Calculations on the reaction Ir(hfac)(CO)2* + O* → Ir(CO)2* + CF3C(O)2CHC(CF3)O* on Ir(111) (hfac: hexafluoroacetylacetonate) with harmonic transition-state theory on rev-vdW-DF2 (remark: this method missed its lab check on barriers; only an estimate, as no saddle converged) yield a lg(kf/s⁻¹) at 200 °C, site-normalised, unit coverages of -9.1, a lg(kf/s⁻¹) at 300 °C, site-normalised, unit coverages of -4.9, a lg(kf/s⁻¹) at 400 °C, site-normalised, unit coverages of -2.0 and a base-10 logarithm of the per-site reverse rate constant in s⁻¹ at 300 °C and unit coverages of -2.7.
With harmonic transition-state theory on RPBE//rev-vdW-DF2, we obtain for the conversion of surface-bound N(CH3)2 and HCOOH into surface-bound HN(CH3)2 and HCOO on Mo(111) a lg(kf/s⁻¹) at 200 °C, site-normalised, unit coverages of 10.8, a lg(kf/s⁻¹) at 300 °C, site-normalised, unit coverages of 11.1, a lg(kf/s⁻¹) at 400 °C, site-normalised, unit coverages of 11.2 and a base-10 logarithm of the per-site reverse rate constant in s⁻¹ at 300 °C and unit coverages of 4.1.
With harmonic transition-state theory on rev-vdW-DF2, we obtain for the reaction Mo(N(CH3)2)4* → Mo(N(CH3)2)3* + N(CH3)2* on Si-terminated tetragonal MoSi2(112) precovered with 6.1 Cl per nm² (slab cell with a surface area of 1.65 nm²) (remark: this method missed its lab check on clean surfaces' barriers; the surface itself rearranges; includes a transfer of charge that depends on the cell, and is probably overstated; the layer rearranges into a higher form than its reference, and a lower one may exist; the search may have missed a lower arrangement of the layer; may include a further rebuilding of the surface; may be too fast, as any rise to the separated fragments isn't counted) a log10 of the rate constant of the forward reaction in s⁻¹ at 200 °C of -13.5, a log10 of the rate constant of the forward reaction in s⁻¹ at 300 °C of -9.9 and a log10 of the rate constant of the forward reaction in s⁻¹ at 400 °C of -7.4.
Calculations on WOF4* + H* → WOF3* + HF* on W(110) with harmonic transition-state theory on r2SCAN+rVV10//rev-vdW-DF2 (remark: the same calculation in rev-vdW-DF2 missed its lab check on barriers; the saddle is only one stage's, and another may be higher; a lower path, on which other bonds change too, may exist; DFT didn't follow the whole path) yield a lg(kf/s⁻¹) at 200 °C, site-normalised, unit coverages of -8.9, a lg(kf/s⁻¹) at 300 °C, site-normalised, unit coverages of -5.0, a lg(kf/s⁻¹) at 400 °C, site-normalised, unit coverages of -2.3 and a base-10 logarithm of the per-site reverse rate constant in s⁻¹ at 300 °C and unit coverages of 2.7.
Calculations on the surface reaction Ti(N(CH3)2)(NH3)(ads) → Ti(NH3)(ads) + N(CH3)2(ads) on TiN(100) with mixed N/Ti termination with harmonic transition-state theory on r2SCAN+rVV10//rev-vdW-DF2 (remark: the same calculation in rev-vdW-DF2 missed its lab check on barriers; only an estimate, as no saddle converged) yield a log10 of the rate constant of the forward reaction in s⁻¹ at 200 °C of -1.0, a log10 of the rate constant of the forward reaction in s⁻¹ at 300 °C of 1.7, a log10 of the rate constant of the forward reaction in s⁻¹ at 400 °C of 3.6 and a base-10 logarithm of the per-site reverse rate constant in s⁻¹ at 300 °C and unit coverages of 13.1.
With harmonic transition-state theory on RPBE//rev-vdW-DF2, we obtain for SiFN(CH3)2* → SiN(CH3)2* + F* on the Si-terminated TaSi2(10-12) surface a log10 of the rate constant of the forward reaction in s⁻¹ at 200 °C of 5.4, a log10 of the rate constant of the forward reaction in s⁻¹ at 300 °C of 6.9, a log10 of the rate constant of the forward reaction in s⁻¹ at 400 °C of 8.0 and a base-10 logarithm of the per-site reverse rate constant in s⁻¹ at 300 °C and unit coverages of 4.5.
With harmonic transition-state theory on RPBE//rev-vdW-DF2, we obtain for the reaction NH2N* → NHN* + H* on Rh(111) a log10 of the rate constant of the forward reaction in s⁻¹ at 200 °C of 0.1, a log10 of the rate constant of the forward reaction in s⁻¹ at 300 °C of 2.3, a log10 of the rate constant of the forward reaction in s⁻¹ at 400 °C of 3.9 and a base-10 logarithm of the per-site reverse rate constant in s⁻¹ at 300 °C and unit coverages of 2.8.
Calculations on the reaction Ni(CH2CHCH)(Cp)* → Ni(Cp)* + CH2CHCH* on Si-terminated NiSi2(111) with harmonic transition-state theory on RPBE//rev-vdW-DF2 (remark: DFT didn't follow the whole path) yield a log10 of the rate constant of the forward reaction in s⁻¹ at 200 °C of 10.8, a log10 of the rate constant of the forward reaction in s⁻¹ at 300 °C of 11.2, a log10 of the rate constant of the forward reaction in s⁻¹ at 400 °C of 11.5 and a base-10 logarithm of the per-site reverse rate constant in s⁻¹ at 300 °C and unit coverages of 4.5.
With harmonic transition-state theory on optB88-vdW//rev-vdW-DF2, we obtain for the reaction RuCl* → Ru* + Cl* on Al-terminated RuAl(100) precovered with 5.6 CH3 per nm² (slab cell with a surface area of 1.07 nm²) (remark: the same calculation in rev-vdW-DF2 missed its lab check on clean surfaces' barriers) a log10 of the rate constant of the forward reaction in s⁻¹ at 200 °C of 12.0, a log10 of the rate constant of the forward reaction in s⁻¹ at 300 °C of 12.1, a log10 of the rate constant of the forward reaction in s⁻¹ at 400 °C of 12.2 and a base-10 logarithm of the per-site reverse rate constant in s⁻¹ at 300 °C and unit coverages of 10.0.
With harmonic transition-state theory on RPBE//rev-vdW-DF2, we obtain for the dissociation of adsorbed CH3C(CH)(CH3)NH2 into adsorbed CH3C(C)(CH3)NH2 and H on Ru(0001) a log10 of the rate constant of the forward reaction in s⁻¹ at 200 °C of 10.8, a log10 of the rate constant of the forward reaction in s⁻¹ at 300 °C of 11.2, a log10 of the rate constant of the forward reaction in s⁻¹ at 400 °C of 11.5 and a base-10 logarithm of the per-site reverse rate constant in s⁻¹ at 300 °C and unit coverages of 6.1.
With harmonic transition-state theory on RPBE//rev-vdW-DF2, we obtain for CH3CH2C* → CH3CHC* + H* on the Al-terminated Al3Ti(110) surface a log10 of the rate constant of the forward reaction in s⁻¹ at 200 °C of 5.3, a log10 of the rate constant of the forward reaction in s⁻¹ at 300 °C of 6.6, a log10 of the rate constant of the forward reaction in s⁻¹ at 400 °C of 7.5 and a base-10 logarithm of the per-site reverse rate constant in s⁻¹ at 300 °C and unit coverages of 10.1.
With harmonic transition-state theory on r2SCAN+rVV10//rev-vdW-DF2, we obtain for the reaction BI3* → BI2* + I* on Cu(111) (remark: the same calculation in rev-vdW-DF2 missed its lab check on barriers) a log10 of the rate constant of the forward reaction in s⁻¹ at 200 °C of 12.4, a log10 of the rate constant of the forward reaction in s⁻¹ at 300 °C of 12.4, a log10 of the rate constant of the forward reaction in s⁻¹ at 400 °C of 12.4, a base-10 logarithm of the per-site reverse rate constant in s⁻¹ at 300 °C and unit coverages of 8.3 and a log10 of the fraction of gas-phase collisions with the surface that lead to reaction at 300 °C of 0.0.
Calculations on the reaction CCN* → CN* + C* on Al/Co-terminated CoAl(110) with harmonic transition-state theory on optB88-vdW//rev-vdW-DF2 (remark: the same calculation in rev-vdW-DF2 missed its lab check on barriers) yield a log10 of the rate constant of the forward reaction in s⁻¹ at 200 °C of 0.3, a log10 of the rate constant of the forward reaction in s⁻¹ at 300 °C of 2.5, a log10 of the rate constant of the forward reaction in s⁻¹ at 400 °C of 4.0 and a base-10 logarithm of the per-site reverse rate constant in s⁻¹ at 300 °C and unit coverages of -1.0.
Calculations on the reaction Cu(cyclo[CCH2CH2CHCHCH2CH2CH])(hfac)* → Cu(hfac)* + cyclo[CCH2CH2CHCHCH2CH2CH]* on Al-terminated θ-CuAl2(001) (hfac: hexafluoroacetylacetonate) with harmonic transition-state theory on RPBE//rev-vdW-DF2 (remark: the surface itself rearranges; the saddle has no imaginary mode on a rigid slab) yield a log10 of the rate constant of the forward reaction in s⁻¹ at 200 °C of 1.1, a log10 of the rate constant of the forward reaction in s⁻¹ at 300 °C of 3.1 and a log10 of the rate constant of the forward reaction in s⁻¹ at 400 °C of 4.6.
Calculations on the reaction NHCHCHNH* → NHCHCHN* + H* on Al/Ni-terminated NiAl(110) with harmonic transition-state theory on rev-vdW-DF2 (remark: this method missed its lab check on barriers) yield a log10 of the rate constant of the forward reaction in s⁻¹ at 200 °C of 5.6, a log10 of the rate constant of the forward reaction in s⁻¹ at 300 °C of 7.1, a log10 of the rate constant of the forward reaction in s⁻¹ at 400 °C of 8.2, a base-10 logarithm of the per-site reverse rate constant in s⁻¹ at 300 °C and unit coverages of 2.2 and a log10 of the fraction of gas-phase collisions with the surface that lead to reaction at 300 °C of 0.0.
With harmonic transition-state theory on RPBE//rev-vdW-DF2, we obtain for BOC(CH3)(CHC(CH3)(O))_ad → acac_ad + B_ad on nickel (111) (acac: acetylacetonate) a log10 of the rate constant of the forward reaction in s⁻¹ at 200 °C of -5.4, a log10 of the rate constant of the forward reaction in s⁻¹ at 300 °C of -2.1, a log10 of the rate constant of the forward reaction in s⁻¹ at 400 °C of 0.2 and a base-10 logarithm of the per-site reverse rate constant in s⁻¹ at 300 °C and unit coverages of 8.3.
Calculations on the reaction Ti(N(CH3)2)2Cl* → Ti(N(CH3)2)2* + Cl* on Si-terminated C49-TiSi2(021) (axes a < c < b) with harmonic transition-state theory on rev-vdW-DF2 (remark: this method missed its lab check on barriers) yield a log10 of the rate constant of the forward reaction in s⁻¹ at 200 °C of 8.1, a log10 of the rate constant of the forward reaction in s⁻¹ at 300 °C of 9.1, a log10 of the rate constant of the forward reaction in s⁻¹ at 400 °C of 9.9 and a base-10 logarithm of the per-site reverse rate constant in s⁻¹ at 300 °C and unit coverages of 7.7.
Calculations on the reaction Ir(CH2CCH2)(CO)3* → Ir(CO)3* + CH2CCH2* on Si-terminated IrSi(011) (axes b < a < c) with harmonic transition-state theory on RPBE//rev-vdW-DF2 yield a log10 of the rate constant of the forward reaction in s⁻¹ at 200 °C of 7.7, a log10 of the rate constant of the forward reaction in s⁻¹ at 300 °C of 8.6, a log10 of the rate constant of the forward reaction in s⁻¹ at 400 °C of 9.3 and a base-10 logarithm of the per-site reverse rate constant in s⁻¹ at 300 °C and unit coverages of 6.4.
With harmonic transition-state theory on r2SCAN+rVV10//rev-vdW-DF2, we obtain for the reaction Co(acac)* → Co* + acac* on Si-terminated CoSi2(111) (acac: acetylacetonate) (remark: the same calculation in rev-vdW-DF2 missed its lab check on barriers; the barrier may be too low, as DFT didn't follow the whole path) a log10 of the rate constant of the forward reaction in s⁻¹ at 200 °C of 8.0, a log10 of the rate constant of the forward reaction in s⁻¹ at 300 °C of 9.1, a log10 of the rate constant of the forward reaction in s⁻¹ at 400 °C of 9.9 and a base-10 logarithm of the per-site reverse rate constant in s⁻¹ at 300 °C and unit coverages of 5.1.
Calculations on the reaction CCCC* → 2 C2* on Si-terminated Mo3Si(110) with harmonic transition-state theory on optB88-vdW//rev-vdW-DF2 (remark: the same calculation in rev-vdW-DF2 missed its lab check on barriers) yield a log10 of the rate constant of the forward reaction in s⁻¹ at 200 °C of 3.1, a log10 of the rate constant of the forward reaction in s⁻¹ at 300 °C of 4.9, a log10 of the rate constant of the forward reaction in s⁻¹ at 400 °C of 6.2 and a base-10 logarithm of the per-site reverse rate constant in s⁻¹ at 300 °C and unit coverages of 2.5.
With harmonic transition-state theory on r2SCAN+rVV10//rev-vdW-DF2, we obtain for the Si3H8* → SiH3SiH2* + SiH3* step on the Ni/Si-terminated NiSi(010) slab (bulk axes ordered b < a < c) (remark: the same calculation in rev-vdW-DF2 missed its lab check on barriers; an adsorbate has partly split) a log10 of the rate constant of the forward reaction in s⁻¹ at 200 °C of 6.6, a log10 of the rate constant of the forward reaction in s⁻¹ at 300 °C of 7.5 and a log10 of the rate constant of the forward reaction in s⁻¹ at 400 °C of 8.1.
With harmonic transition-state theory on r2SCAN+rVV10//rev-vdW-DF2, we obtain for the bond-breaking step that turns adsorbed AlH(CH3)2Br into adsorbed Al(CH3)2Br plus hydrogen adatom on Al/Sc-terminated Al3Sc(111) (remark: the same calculation in rev-vdW-DF2 missed its lab check on barriers; only an estimate, as no saddle converged) a log10 of the rate constant of the forward reaction in s⁻¹ at 200 °C of 13.0, a log10 of the rate constant of the forward reaction in s⁻¹ at 300 °C of 13.1, a log10 of the rate constant of the forward reaction in s⁻¹ at 400 °C of 13.0 and a base-10 logarithm of the per-site reverse rate constant in s⁻¹ at 300 °C and unit coverages of 10.8.
With harmonic transition-state theory on RPBE//rev-vdW-DF2, we obtain for the surface reaction Hf(NH2)Cl4* + H* ⟶ Hf(NH2)Cl3* + HCl* on the Hf/N-terminated HfN(100) slab (remark: the program warned about an electronic state; close to its periodic image, so may depend on the cell's size; freeing the products takes more than this barrier; only an estimate, as no saddle converged; a reactant or product has no intact minimum) a lg(kf/s⁻¹) at 200 °C, site-normalised, unit coverages of -13.0, a lg(kf/s⁻¹) at 300 °C, site-normalised, unit coverages of -8.5 and a lg(kf/s⁻¹) at 400 °C, site-normalised, unit coverages of -5.3.
Calculations on *Mo(NH2)(CO)4 → *Mo(NH2)(CO)3 + *CO on β-Mo2N(001) (Mo/N-terminated) with harmonic transition-state theory on optB88-vdW//rev-vdW-DF2 (remark: the same calculation in rev-vdW-DF2 missed its lab check on barriers) yield a log10 of the rate constant of the forward reaction in s⁻¹ at 200 °C of 12.3, a log10 of the rate constant of the forward reaction in s⁻¹ at 300 °C of 12.5, a log10 of the rate constant of the forward reaction in s⁻¹ at 400 °C of 12.7 and a base-10 logarithm of the per-site reverse rate constant in s⁻¹ at 300 °C and unit coverages of 9.7.